At the r²SCAN level, TaAl3 [I4/mmm] (D022 structure, in shear on (010) along [100], other stresses relaxed) shows a strain energy (at 1.4% shear strain) of 1.4 meV/atom, a strain energy (at 3.5% shear strain) of 8.8 meV/atom, a strain energy (at 7% shear strain) of 34.8 meV/atom, a strain energy (at 10.5% shear strain) of 76.9 meV/atom, a strain energy (at 14% shear strain) of 133.2 meV/atom and a strain energy (at 17.5% shear strain) of 201.4 meV/atom.